CuNbF₆ (P312, No. 149); r2SCAN, for its lowest face; ionization potential of the surface 5.61 eV